Computed values

| compound | case | method | remark | result |
|---|---|---|---|---|
| Mg2V2O7(001)/Cu2ZnGeS4(110) interface | - | r²SCAN+rVV10 with HSE06 band edges | - | barrier height for holes going from the film to the substrate -2.78 eV; barrier height for electrons going from the substrate to the film -0.222 eV |
| tetra-auricupride (CuAu) | (201) surface | DFT-r2SCAN | - | WF 4.8 eV |
| P4/nmm BiOF(001) on P-4m2 InGaP2(001) [zincblende (100)] | - | r²SCAN+rVV10 | - | interface separation energy 0.367 J m⁻²; minimum interfacial distance 2.17 angstrom; interface dipole barrier -1.04 eV |
| TaO2(100) on ScAlO3(100) | - | r²SCAN+rVV10 | this method failed a lab check: work of separation | interface separation energy 2.06 J m⁻² |
| Sr3Nb on amorphous Al2O3 | - | DFT-r2SCAN | a learned potential made the glass; this method failed a lab check: effective work function on HfO₂ | metal gate effective work function 3.29 eV |
| Fm-3m Co2FeAl(111) on P-3m1 La2O3(01-11), fit 2 | - | r²SCAN+rVV10 | this method failed a lab check: work of separation | interface separation energy 1.64 J m⁻² |
| PtCoO2(0001) on CaZrO3(010) | - | r²SCAN+rVV10 | - | minimum interfacial distance 2.05 angstrom; interface dipole barrier 1.18 eV |
| monoclinic MoO2(10-1) on Hf2Ge(112), lattice match 2 | - | r²SCAN+rVV10 | - | interface separation energy 3.38 J m⁻²; minimum interfacial distance 1.91 angstrom; V_CPD 2.57 eV |
| Se(10-10)/monoclinic BiVO4(110) interface | - | r²SCAN+rVV10 with HSE06 band edges | - | barrier height for holes going from the film to the substrate 1.05 eV; barrier height for electrons going from the substrate to the film -0.518 eV |
| BaMg2As2(0001) on Ge(111) | - | r²SCAN+rVV10 | - | interface separation energy 1.14 J m⁻²; minimum interfacial distance 2.54 angstrom; interface dipole barrier -1.16 eV |
| NbC(100)/1L GaS | - | r²SCAN+rVV10 with HSE06 band edges | this method failed a lab check: a barrier's change between two contacts, against spectra | Schottky barrier height for electrons 0.312 eV; Schottky barrier height for holes 2.96 eV |
| CuGaS2(101)/BaO2(110) interface | - | r²SCAN+rVV10 with HSE06 band edges | - | barrier height for holes going from the film to the substrate 0.115 eV; barrier height for electrons going from the substrate to the film -1.56 eV |
| CoSn(10-10) on Au(100), lattice match 4 | - | r²SCAN+rVV10 | - | interface separation energy 2.63 J m⁻²; minimum interfacial distance 2.47 angstrom; V_CPD -0.883 eV |
| ZrRu(100) on InGaAs2(100) [zincblende (110)], lattice match 4 | - | r²SCAN+rVV10 | - | minimum interfacial distance 2.45 angstrom; interface dipole barrier -0.609 eV |
| P42/mnm GeO2(101) on R-3m Bi2Te3(0001) | - | r²SCAN+rVV10 | - | interface separation energy 0.278 J m⁻²; minimum interfacial distance 3.13 angstrom; interface dipole barrier 0.389 eV |
| NbIr(101) on HgCdO2(11-1) | - | r²SCAN+rVV10 | - | minimum interfacial distance 1.96 angstrom; interface dipole barrier 0.0484 eV |
| 1L-MgCl2/1L-phosphorene | - | r²SCAN+rVV10 with HSE06 band edges | - | barrier height for electrons going from the bottom layer to the top layer 2.05 eV |
| Re3Ti electrode on a-HfO2 | - | DFT-r2SCAN | a learned potential made the glass | electrode work function (WF) after interface cleavage 3.75 eV; work per unit area to separate the interface without relaxation 3.41 J m⁻² |
| body-centered cubic W(100) deposited on KAlF4(001) | - | r²SCAN+rVV10 with HSE06 band edges | this method failed a lab check: a barrier's change between two metals on one substrate | Schottky barrier height for electrons 5.10 eV; Schottky barrier height for holes 4.60 eV |
| InAs(100)/CaGa2As2(11-20) interface | - | r²SCAN+rVV10 with HSE06 band edges | - | barrier height for holes going from the film to the substrate -1.11 eV; barrier height for electrons going from the substrate to the film -1.22 eV |
| Fm-3m LaH2(111) on R-3m CuAlO2(01-12) | - | r²SCAN+rVV10 | - | minimum interfacial distance 1.73 angstrom; interface dipole barrier -0.419 eV |
| Fm-3m PtSn2(110) on Ia-3 Gd2O3(110) | - | r²SCAN+rVV10 | this method failed a lab check: work of separation | interface separation energy 0.882 J m⁻² |
| SnSe(010) (Cmcm) on XeF2(101) | - | r²SCAN+rVV10 | - | interface separation energy 2.25 J m⁻²; minimum interfacial distance 1.99 angstrom; interface dipole barrier -2.73 eV |
| NbY electrode on a-ZrO2 | - | DFT-r2SCAN | a learned potential made the glass; this method failed a lab check: effective work function on HfO₂ | metal gate effective work function 3.61 eV |